DFT results

Si substituting for Mo at the coincidence interface of tetragonal MoSi2(110) with TiN(001), Γ = 1/1.06 nm⁻² (antisite atoms), 6:12 surface-cell registry, azimuthal rotation 1.7°, TiN strained 2.7% and -3.8% by PBEsol (remark: not checked against measurements; an idealized interface, with no sites tried inside the TiN) → energy of the solute at its most stable segregation site minus that on a substitutional site in bulk MoSi₂ -3.43 eV
Sb on Si sites at the (211) twin boundary in C11b MoSi₂, replacing silicon 2.5 Å from the grain-boundary plane, one solute atom for every 0.85 nm² by r²SCAN (remark: not checked against measurements) → E_seg relative to a substitutional site in bulk MoSi₂ (negative if bound) -0.32 eV
S substituting for Si at the coincidence interface of tetragonal MoSi2(110) with β-Si3N4(0001), substituting on the most compressed Si site, one solute atom per 0.53 nm², matched at 3:1 surface cells, rotated by 29.9°, Si3N4 strained by 3.1% and 2.8% by r²SCAN (remark: not checked against measurements; an idealized interface, with no sites tried inside the Si3N4) → E_seg relative to a substitutional site in bulk MoSi₂ (negative if bound) -0.97 eV